First-principles data

Formula & Case & Theory & Remark & Result \\
\hline
amorphous In-Zn oxide (In:Zn = 1:3) & O atom (bonded to 3 In and 2 Zn at 2.07 to 2.57 Å), defect-free, quenched sample 1 & DFT (r2SCAN) & such values missed their lab check; a learned potential made the glass; the sign means little, as η is near 1 & electric quadrupole coupling constant C_Q of the O-17 nucleus 1.81 MHz; asymmetry parameter of the nuclear quadrupole interaction 0.97 \\
amorphous In-Ga oxide (In:Ga = 1:5) & O atom (bonded to 4 Ga; to 3 Ga without the defect; 3.39 Å from the defect) at an O vacancy holding one H (charge +1; as H on metal; the missing O was bonded to 3 Ga; nearest metals Ga at 2.0 Å, Ga at 2.2 Å, Ga at 2.7 Å, Ga at 3.0 Å and Ga at 3.3 Å) & LAK on r²SCAN geometries & such values missed their lab check; a learned potential made the glass; includes a lasting rearrangement of the glass; the sign means little, as η is near 1 & electric quadrupole coupling constant C_Q of the O-17 nucleus 2.87 MHz \\
underdense amorphous InGaZnO$_4$ of density 4.75 g/cm³ & O atom (bonded to 2 In and 1 Zn; 3.20 Å from the defect) at interstitial H (charge -1; as a hydroxyl; nearest metals Ga at 2.3 Å, Zn at 2.4 Å, In at 2.6 Å, Zn at 2.9 Å and In at 3.0 Å) & LAK on r²SCAN geometries & such values missed their lab check; a learned potential made the glass; metals trap two of the electrons, and in HSE06 such forms are almost never as stable as charge +1 & electric quadrupole coupling constant C_Q of the O-17 nucleus 4.87 MHz \\
amorphous In-Ga-Zn oxide (In:Ga:Zn = 1:3:2) & O atom (bonded to 2 Ga and 1 Zn; 2.53 Å from the defect) at an O vacancy holding one H (charge -1; as H on metal; the missing O was bonded to 3 Ga; nearest metals Ga at 1.6 Å, Ga at 1.8 Å, Ga at 2.1 Å, Ga at 3.4 Å and Ga at 3.6 Å) & DFT (r2SCAN) & such values missed their lab check; a learned potential made the glass; metals trap two of the electrons, and in HSE06 such forms are almost never as stable as charge +1 & electric quadrupole coupling constant C_Q of the O-17 nucleus 6.22 MHz; asymmetry parameter of the nuclear quadrupole interaction 0.41 \\
amorphous oxide with a metal composition of In:Ga:Zn = 4:1:1 & O atom (bonded to 2 In, 1 Ga and 1 Zn at 1.88 to 2.35 Å), quenched sample no. 3, free of defects & DFT (r2SCAN) & such values missed their lab check; a learned potential made the glass & electric quadrupole coupling constant C_Q of the O-17 nucleus 4.68 MHz; asymmetry parameter of the nuclear quadrupole interaction 0.74 \\
amorphous oxide with a metal composition of In:Ga:Zn = 4:2:3 & O atom (bonded to 1 Ga and 2 Zn at 1.89 to 1.97 Å), quenched sample no. 3, free of defects & DFT (r2SCAN) & such values missed their lab check; a learned potential made the glass; the sign means little, as η is near 1 & electric quadrupole coupling constant C_Q of the O-17 nucleus 3.19 MHz; asymmetry parameter of the nuclear quadrupole interaction 0.92 \\
amorphous In-Ga-Zn oxide (In:Ga:Zn = 10:1:1) & O atom (bonded to 4 In; 3.56 Å from the defect) at interstitial H (charge -1; as H on metal; nearest metals In at 1.9 Å, In at 2.3 Å, In at 2.9 Å, Ga at 3.1 Å and Ga at 3.4 Å) & LAK on r²SCAN geometries & such values missed their lab check; a learned potential made the glass; usually not the lowest form at this charge & electric quadrupole coupling constant C_Q of the O-17 nucleus 1.68 MHz \\
amorphous In-Ga-O with In:Ga = 1:1 & O atom (bonded to 3 Ga; 2.93 Å from the defect) at an O vacancy (charge +2; the missing O was bonded to 1 In and 2 Ga; nearest metals Ga at 2.3 Å, Ga at 2.3 Å, Ga at 2.6 Å, Ga at 2.8 Å and In at 3.1 Å) & DFT (r2SCAN) & such values missed their lab check; a learned potential made the glass & electric quadrupole coupling constant C_Q of the O-17 nucleus 6.54 MHz; asymmetry parameter of the nuclear quadrupole interaction 0.28 \\
amorphous In-Ga-Zn oxide (In:Ga:Zn = 2:1:3) & O atom (bonded to 1 In, 1 Ga and 2 Zn; 3.04 Å from the defect) at an O vacancy (charge 0; the missing O was bonded to 1 In, 2 Ga and 1 Zn; nearest metals Ga at 1.5 Å, In at 1.9 Å, Zn at 2.0 Å, Ga at 2.4 Å and In at 3.2 Å) & DFT (r2SCAN) & such values missed their lab check; a learned potential made the glass & electric quadrupole coupling constant C_Q of the O-17 nucleus -1.44 MHz; asymmetry parameter of the nuclear quadrupole interaction 0.82 \\
amorphous Ga-Zn-O with Ga:Zn = 2:1 & O atom (bonded to 3 Ga; to 2 Ga and 1 Zn without the defect; 1.63 Å from the defect) at an O vacancy (charge +2; the missing O was bonded to 3 Ga; nearest metals Ga at 2.0 Å, Ga at 2.2 Å, Ga at 2.4 Å, Zn at 3.1 Å and Ga at 3.1 Å) & LAK on r²SCAN geometries & such values missed their lab check; a learned potential made the glass & electric quadrupole coupling constant C_Q of the O-17 nucleus 6.11 MHz \\
amorphous In2O3 & O atom (bonded to 4 In; 3.74 Å from the defect) at interstitial H (charge +1; as a hydroxyl; nearest metals In at 2.9 Å, In at 2.9 Å, In at 2.9 Å, In at 3.1 Å and In at 3.1 Å) & DFT (r2SCAN) & such values missed their lab check; a learned potential made the glass & electric quadrupole coupling constant C_Q of the O-17 nucleus 2.57 MHz; asymmetry parameter of the nuclear quadrupole interaction 0.86 \\
amorphous oxide with a metal composition of In:Ga:Zn = 1:1:4 & O atom (bonded to 4 Zn; 3.89 Å from the defect) at interstitial H (charge -1; as H on metal; nearest metals In at 1.8 Å, Ga at 2.4 Å, Zn at 2.6 Å, Zn at 2.7 Å and Ga at 3.3 Å) & LAK on r²SCAN geometries & such values missed their lab check; a learned potential made the glass; usually not the lowest form at this charge & electric quadrupole coupling constant C_Q of the O-17 nucleus 2.13 MHz \\
amorphous In-Ga-Zn oxide (In:Ga:Zn = 2:1:2) & O atom (bonded to 1 In, 1 Ga and 2 Zn; 3.20 Å from the defect) at interstitial H (charge +1; as a hydroxyl; nearest metals Zn at 2.5 Å, Zn at 2.6 Å, In at 2.8 Å, Zn at 2.9 Å and Zn at 3.0 Å) & DFT (r2SCAN) & such values missed their lab check; a learned potential made the glass & electric quadrupole coupling constant C_Q of the O-17 nucleus 1.46 MHz; asymmetry parameter of the nuclear quadrupole interaction 0.68 \\
amorphous In-Ga-Zn oxide (In:Ga:Zn = 3:1:1) & O atom (bonded to 2 In and 1 Ga; 2.68 Å from the defect) at interstitial H (charge +1; as a hydroxyl; nearest metals In at 2.5 Å, Ga at 2.6 Å, In at 2.7 Å, In at 2.7 Å and In at 2.8 Å) & DFT (r2SCAN) & such values missed their lab check; a learned potential made the glass & electric quadrupole coupling constant C_Q of the O-17 nucleus 5.56 MHz; asymmetry parameter of the nuclear quadrupole interaction 0.74 \\
amorphous Ga-Zn-O with Ga:Zn = 5:1 & O atom (bonded to 3 Ga; 3.79 Å from the defect) at an O vacancy holding one H (charge +1; as H on metal; the missing O was bonded to 3 Ga; nearest metals Ga at 1.8 Å, Ga at 2.0 Å, Ga at 2.0 Å, Zn at 3.2 Å and Ga at 3.4 Å) & DFT (r2SCAN) & such values missed their lab check; a learned potential made the glass; includes a lasting rearrangement of the glass & electric quadrupole coupling constant C_Q of the O-17 nucleus 6.37 MHz; asymmetry parameter of the nuclear quadrupole interaction 0.29 \\
amorphous In-Zn-O with In:Zn = 5:1 & O atom (bonded to 1 In and 3 Zn at 1.98 to 2.22 Å), quenched sample no. 2, free of defects & r²SCAN with semicore states & such values missed their lab check; a learned potential made the glass & electric quadrupole coupling constant C_Q of the O-17 nucleus -3.03 MHz \\
amorphous oxide with a metal composition of In:Ga:Zn = 1:1:2 & O atom (bonded to 1 Ga and 3 Zn at 1.87 to 2.18 Å), quenched sample no. 4, free of defects & HSE06 on r²SCAN geometries & such values missed their lab check; a learned potential made the glass; the sign means little, as η is near 1 & electric quadrupole coupling constant C_Q of the O-17 nucleus 3.70 MHz \\
amorphous oxide with a metal composition of In:Ga:Zn = 5:1:6 & O atom (bonded to 2 In, 1 Ga and 1 Zn; 2.56 Å from the defect) at an O vacancy holding one H (charge +1; as H on metal; the missing O was bonded to 1 In, 1 Ga and 2 Zn; nearest metals Ga at 1.8 Å, Zn at 2.0 Å, In at 2.1 Å, Zn at 2.7 Å and Zn at 3.0 Å) & HSE06 on r²SCAN geometries & such values missed their lab check; a learned potential made the glass & electric quadrupole coupling constant C_Q of the O-17 nucleus -2.07 MHz \\
amorphous In-Ga oxide (In:Ga = 3:1) & O atom (bonded to 3 In; 2.52 Å from the defect) at interstitial H (charge -1; as H on metal; nearest metals In at 1.8 Å, In at 2.1 Å, In at 3.1 Å, In at 3.5 Å and In at 3.7 Å) & HSE06 on r²SCAN geometries & such values missed their lab check; a learned potential made the glass; usually not the lowest form at this charge & electric quadrupole coupling constant C_Q of the O-17 nucleus 3.60 MHz \\
amorphous oxide with a metal composition of In:Ga:Zn = 1:2:1 & O atom (bonded to 2 Ga and 1 Zn; 3.92 Å from the defect) at interstitial H (charge +1; as a hydroxyl; nearest metals Ga at 2.4 Å, Ga at 2.4 Å, Ga at 2.7 Å, Ga at 2.8 Å and Ga at 3.2 Å) & DFT (r2SCAN) & such values missed their lab check; a learned potential made the glass; includes a lasting rearrangement of the glass & electric quadrupole coupling constant C_Q of the O-17 nucleus 5.98 MHz; asymmetry parameter of the nuclear quadrupole interaction 0.70 \\
amorphous Ga-Zn-O with Ga:Zn = 1:1 & O atom (bonded to 3 Ga; 3.58 Å from the defect) at interstitial H (charge +1; as a hydroxyl; nearest metals Ga at 2.4 Å, Ga at 2.4 Å, Ga at 2.9 Å, Ga at 3.1 Å and Ga at 3.7 Å) & DFT (r2SCAN) & such values missed their lab check; a learned potential made the glass & electric quadrupole coupling constant C_Q of the O-17 nucleus 5.44 MHz; asymmetry parameter of the nuclear quadrupole interaction 0.60 \\
amorphous Ga-Zn-O with Ga:Zn = 1:2 & O atom (bonded to 1 Ga and 2 Zn; 2.82 Å from the defect) at interstitial H (charge +1; as a hydroxyl; nearest metals Zn at 2.5 Å, Zn at 2.7 Å, Zn at 2.8 Å, Ga at 2.8 Å and Ga at 3.1 Å) & LAK on r²SCAN geometries & such values missed their lab check; a learned potential made the glass; includes a lasting rearrangement of the glass & electric quadrupole coupling constant C_Q of the O-17 nucleus 4.73 MHz \\
amorphous In-Ga-O with In:Ga = 2:1 & O atom (bonded to 3 In and 1 Ga; 3.40 Å from the defect) at interstitial H (charge +1; as a hydroxyl; nearest metals Ga at 2.5 Å, Ga at 2.6 Å, In at 2.7 Å, In at 2.8 Å and In at 2.9 Å) & LAK on r²SCAN geometries & such values missed their lab check; a learned potential made the glass & electric quadrupole coupling constant C_Q of the O-17 nucleus -2.39 MHz \\
amorphous Ga$_2$O$_3$ & O atom (bonded to 3 Ga at 1.79 to 1.93 Å), quenched sample no. 2, free of defects & LAK on r²SCAN geometries & such values missed their lab check; a learned potential made the glass & electric quadrupole coupling constant C_Q of the O-17 nucleus 3.91 MHz \\